orthorhombic CaBa₂S₃(1 0 0) slab (Immm), 8.6 Å thick film by SCAN → VBM depth below vacuum 4.2 eV
La2CrGa6 (Fm-3m) by r²SCAN (remark: not the ground state) → enthalpy of formation -0.6 eV atom⁻¹
GdB4 (P4/mbm), Ca substituting for Gd, 1 in 8 by GGA-PBEsol → average DOS within approximately ±0.4 eV of the Fermi level 0.169 states/eV per atom, electron spin polarization in an energy window around E_F -24.37 %, total spin magnetic moment of the cell 48.57 μ_B, maximum local spin moment 6.905 μ_B
monoclinic pentavanadium octasulfide (C2/m) by GGA-PBEsol → calculated bandgap energy 0.0 eV
RuRh3Al4 (Pmmm), neutral Ru vacancy, 32-atom cell by GGA-PBEsol → average DOS within approximately ±0.4 eV of the Fermi level 0.262 states/eV per atom
tetragonal Al₄RhRu₃(1 0 0) slab (I4/mmm), 8.4 Å thick film by DFT-LDA → average DOS within approximately ±0.2 eV of the Fermi level 0.746 states/eV per atom
monoclinic Pt₂Fe₂V (C2/m) by SevenNet-l3i5 (machine-learned potential) (remark: doubtful: it relaxed to a cell whose proportions differ from the given one's by over 8%) → compression modulus 212 GPa
SbBO₃, two-dimensional crystal by r²SCAN → conduction band minimum below the vacuum level 2.0 eV
orthorhombic gadolinium scandate by r²SCAN → compression modulus 177 GPa
tetragonal VCs₂F₄(0 0 1) slab (I4/mmm), 14.6 Å thick film by vdW-DF2 (remark: not the ground state; doubtful: the k-mesh, or the interpolation on it, may be too coarse) → net magnetization 0.4 μ_B/atom
triclinic BaH₂SiP₄O₁₄ (P1̄), substitutional Ge on the P site (site 2 of 2), 1/8 substitution by r2SCAN+rVV10 (remark: doubtful: it includes the strain energy of another functional's geometry) → substitution energy E_sub 5.5 eV
monoclinic Ag₂SbTe₂Se (Cm) by GGA-PBEsol → average DOS within approximately ±0.4 eV of the Fermi level 0.586 states/eV per atom
Pd7Au5 (C2/m) by r²SCAN → mean atomic volume 16 A^3/atom
cubic Mn₂TaSi (Fm3̄m), substitutional Zn on the Si site, 1/8 substitution by GGA-PBEsol → unit-cell edge length a 5.821 Å, mean distance between the dopant and its 8 nearest neighbours 2.564 Å, relative change in volume per atom 0.651 %
trigonal AlAu₂Y₃Mg₃ (P31m) by DFT-LDA → average DOS within approximately ±0.4 eV of the Fermi level 0.630 states/eV per atom
AuInTe2 (Pccm), sheet, 1 layer by HISS → conduction band minimum below the vacuum level 3.7 eV
monoclinic TaFeTe₃ (P2₁/m) by BEEF-vdW → net magnetization 0.4 μ_B/atom
orthorhombic Mo₂V₂Ge₃Si₅ (Amm2), substitutional Ti on the vanadium site (next to 3 Ge and 7 Si), 1/6 substitution by r²SCAN → substitution energy E_sub -0.1 eV
monoclinic SnInCu₃Pd₄ (Cm) by DFT-LDA → average DOS within approximately ±0.4 eV of the Fermi level 0.344 states/eV per atom
orthorhombic Hg₂CdSe₂Te (Cmc2₁) by PET-OMat-S (machine-learned potential) → mean atomic volume 33 A^3/atom
Nb6WCN6 (Cm), O substituting for N (site 3 of 6), 1 in 12 by r²SCAN → unit-cell edge length a 18.00 Å, b-axis length 2.946 Å, c lattice constant 5.861 Å, mean distance between the dopant and its 6 nearest neighbours 2.248 Å, relative change in volume per atom 0.121 %
EuPtGe3 (I4mm), (100) surface, 8.9 Å film by optPBE-vdW (remark: doubtful: it includes the strain energy of another functional's geometry) → surface energy per unit area 0.8 J m⁻²
trigonal MgCaTeSO₈ (P3m1) by r²SCAN → enthalpy of formation -1.9 eV atom⁻¹
tetragonal SnZn₂La₅ (I4/mcm), neutral interstitial La, calculated in a cell of 32 atoms by MS-PBEl → average DOS within approximately ±0.4 eV of the Fermi level 0.995 states/eV per atom